Simulation summary

| formula | functional | remark | energy of the substitutional Ga above the most stable state of Ga there [eV] | energy of the pair of substitutional Ga and a vacancy on Cu sites above the most stable state of Ga there [eV] | energy of the Ga interstitial or interstitialcy above the most stable state of Ga there [eV] |
|---|---|---|---|---|---|
| GB diffusion of Ga in the Σ5 (310)[001] symmetric tilt GB of fcc Cu | RPBE | the same calculation in r2SCAN missed its lab check | 0.00 | 0.47 | 0.28 |